DFT results

crystal  system  theory  remark  log10(reaction probability per collision from the gas) at 300 °C, site blocking by the layer ignored
the reaction CH3CH(CH3)OH* → CH3CH(CH3)O* + H* on Ru(0001) precovered with 2.9 CH2CHCH2 per nm²  1.02 nm² cell  harmonic transition-state theory on rev-vdW-DF2  this method missed its lab check on clean surfaces' barriers; any barrier to entering the layer is left out; may be too fast, as any rise to the separated fragments isn't counted  -0.7
the reaction (CH3)3CNH2* → (CH3)3CNH* + H* on Mo(110) precovered with 1.1 PhMe per nm²  1.75 nm² cell  harmonic transition-state theory on rev-vdW-DF2  this method missed its lab check on clean surfaces' barriers; any barrier to entering the layer is left out; may be too fast, as any rise to the separated fragments isn't counted  0.0
loss of one H atom from adsorbed HCOOH to the Ir(111) surface, leaving HCOO* and H*, at a CO precoverage of 7.8 per nm²  1.03 nm² cell  harmonic transition-state theory on RPBE//rev-vdW-DF2  the layer rearranges into a higher form than its reference, and a lower one may exist; any barrier to entering the layer is left out  -13.8